Calculated properties

compound; symmetry; case; experiment; method; remark; formation energy [eV/atom]
rhombohedral Zn₃PbSe₄; R3m, No. 160; -; -; DFT (LDA); doubtful: it includes the strain energy of another functional's geometry; -0.4
orthorhombic In₄P₂BiSb; Pmm2, No. 25; -; -; DFT (LDA); -; 0.0
monoclinic ZnAgKO₂; C2/m, No. 12; -; -; DFT-PBEsol; -; -0.9
tetragonal Fe₂CrCSn; P4/mmm, No. 123; -; -; DFT-r2SCAN; doubtful; 0.1
rutile GeO₂; P4₂/mnm, No. 136; -; formation enthalpy = -2 eV/atom (α, tetragonal); DFT (LDA); -; -1.9
cubic AgPdZrMg; F4̄3m, No. 216; -; -; PET-OMat-S (machine-learned potential); -; -0.4
tetragonal ordered NiIrGe₀.₅Si₀.₅; P4/mmm, No. 123; -; -; DFT-r2SCAN; doubtful: it includes the strain energy of another functional's geometry; -0.3
H8Co3P2O12; P21/c; -; -; DFT-PBEsol; -; -1.3
cubic GaLaO₃; -; -; -; rSCAN; -; -2.9
triclinic Ge₈H₂₆Al₂N₄; P1̄, No. 2; -; -; rSCAN; doubtful: it includes the strain energy of another functional's geometry; 0.0
rhombohedral SnMgPb₃Se₅; R3̄m, No. 166; R-3m order with 33% unlike pairs; -; DFT-PBEsol; -; -0.6
L12 PtNi3; Pm-3m; spins ferromagnetic; -; OFR2; -; -0.1
rhombohedral Ga₃Rh₄Sc; R3̄m, No. 166; -; -; DFT-PBEsol; -; -0.9
trigonal Sn₂Au₂Co; P3m1, No. 156; -; -; DFT (LDA); doubtful: it includes the strain energy of another functional's geometry; 0.0
SnGe3P4; R-3m; -; -; PET-OMAD-S+D3(BJ) (machine-learned potential); -; 0.0
hexagonal SnIn₂C; P6₃/mmc, No. 194; -; -; r2SCAN+SOC; -; 0.6
tetragonal SbPSe; P4/nmm, No. 129; -; -; rVV10; -; 0.2
rhombohedral ordered PbS₀.₅Se₀.₂₅Te₀.₂₅; R3m, No. 160; -; -; PET-OMat-S (machine-learned potential); -; -0.5
trigonal Bi₂Ga₂S₅; P3̄m1, No. 164; -; -; TM; doubtful: it includes the strain energy of another functional's geometry; -0.4
monoclinic Au₃Cu₃Pt₂; Pm, No. 6; Pm order with 43% unlike pairs; -; TM; doubtful: it includes the strain energy of another functional's geometry; 0.0
tetragonal InPt₂Cr; P4/mmm, No. 123; -; -; DFT-HSE06; -; -0.6
rhombohedral ordered In₀.₃₇₅Al₀.₆₂₅Sb₀.₈₇₅As₀.₁₂₅; R3m, No. 160; -; -; DFT-r2SCAN; -; -0.3
orthorhombic KCsSb₃; Fmmm, No. 69; -; -; MS-PBEl; doubtful: it includes the strain energy of another functional's geometry; -0.3
Ir3Ni; P4/mmm; -; -; PET-OMat-S (machine-learned potential); -; 0.0
monoclinic Zn₂PtPd₂O₈; C2/m, No. 12; -; -; LAK; -; -1.0
tetragonal Ru₄MnGe₃; I4/mmm, No. 139; -; -; DFT-HSE06; -; -0.4
monoclinic Ta₂Sc₃Y₃O₁₄; C2, No. 5; -; -; DFT (LDA); doubtful: it includes the strain energy of another functional's geometry; -3.7
Ca5Au4Ga; P4/mmm; -; -; DFT-PBEsol; -; -0.7
hexagonal Sn₂GeC; P6̄m2, No. 187; -; -; DFT-PBEsol; -; 0.7
monoclinic ordered Sn₀.₅Ge₀.₅As₂Te₄; C2/m, No. 12; -; -; rev-vdW-DF2; -; -0.1
trigonal Al₂In₄N₅As; P3m1, No. 156; -; -; MACE-MPA-0 (machine-learned potential); doubtful: it includes the strain energy of another functional's geometry; -0.3
orthorhombic Cs₄Ag₂PBi; Amm2, No. 38; -; -; DFT-PBEsol; -; -0.3